Computed values

At the TASK level, an O vacancy with added NH near the interface of amorphous HfO$_{2}$ on amorphous In$_{2}$O$_{3}$ (d$_{int}$ = 0.0 Å (in a-HfO$_{2}$, from interface #1)) (remark: one site in one model; a metastable level in HSE06; the glass itself may hold the carrier; the passivant doesn't stay bonded at the defect; includes a wider rearrangement of the stack; its depth differs with its charge; the same calculation in HSE06 missed its lab check) shows a +3/+2 CTL referenced to the VBM of amorphous In$_{2}$O$_{3}$ of 1.36 eV.